First-principles data

Crystal & Space group & Case & Theory & Result \\
\hline
Cu3AsS4 & I-42m & Fe substituting for Cu (site 1 of 2), 1 in 12 & r²SCAN & D(E) averaged from about 0.4 eV below to about 0.4 eV above E_F 0.239 states/eV per atom; spin polarisation near the Fermi level -5.80 %; M_tot per cell 3.681 Bohr magnetons; maximum spin magnetic moment on a single atom 3.260 Bohr magnetons \\
Cu2HfSe3 & P2_1/m & - & PET-MAD-S 1.6 (machine-learned potential) & enthalpy of formation -0.8 eV atom⁻¹ \\